First-principles data

| compound | symmetry | functional | width of the hyperbolic energy window [eV] | C*$_{ab}$ | L* | a* (CIE 1976 L*a*b*) | CIELAB b* | minimum plasma energy over polarizations [eV] |
|---|---|---|---|---|---|---|---|---|
| NiVOSeBr | Pmmn | DFT-r2SCAN | 0.17 | 9 | 51 | 3 | -8 | 0.07 |